Task: estimate the r2SCAN + spin-orbit coupling result for Bi₂GeTe₄ [R3̄m].
Answer: r2SCAN gap with the coupling 0.00 eV
Experimentally, it has a band gap of 0.19 eV (trigonal).

Q: What does r2SCAN + spin-orbit coupling give for VRb₃O₃Se [P2₁/m]?
A: The r2SCAN gap with the coupling is 3.11 eV.

Q: What does r2SCAN + spin-orbit coupling give for Rb2GeP2 [Ibam]?
A: The r2SCAN gap with the coupling is 1.42 eV.

Q: What does r2SCAN + spin-orbit coupling give for Tl2PbThSe4 [P2/m]?
A: The r2SCAN gap with the coupling is 0.99 eV.

Task: estimate the r2SCAN + spin-orbit coupling result for Y2MgSe4 [Pnma].
Answer: r2SCAN gap with the coupling 2.36 eV

Q: What does r2SCAN + spin-orbit coupling give for K6SnBr8 [R-3]?
A: The r2SCAN gap with the coupling is 3.65 eV.

Q: What does r2SCAN + spin-orbit coupling give for TiLi₈O₆ [P6₃cm]?
A: The r2SCAN gap with the coupling is 4.62 eV.

Q: What does r2SCAN + spin-orbit coupling give for MgZnSe2 [P3m1]?
A: The r2SCAN gap with the coupling is 2.16 eV.

Task: estimate the r2SCAN + spin-orbit coupling result for Pd₄Hf₃Sb₄ [I4̄2m].
Answer: r2SCAN gap with the coupling 0.67 eV

Q: What does r2SCAN + spin-orbit coupling give for LiAg3Pd3O8 [C2/m]?
A: The r2SCAN gap with the coupling is 0.08 eV.

Q: What does r2SCAN + spin-orbit coupling give for NpCe₂K₃N₆ [C2/m]?
A: The r2SCAN gap with the coupling is 0.83 eV.

Q: What does r2SCAN + spin-orbit coupling give for NbO(AsO4) [P4/n]?
A: The r2SCAN gap with the coupling is 3.65 eV.